First-principles data

* monoclinic Cd₄ZnSeTe₄ (Cm), neutral cadmium-site vacancy (V(Cd)) (site 3 of 4), 30-atom supercell: SCAN+rVV10 (remark: doubtful: the moment doesn't fit the electron count, so bands are partly filled on this k-mesh) net μ_spin per cell 0.997 μB, largest on-site spin moment 0.165 μB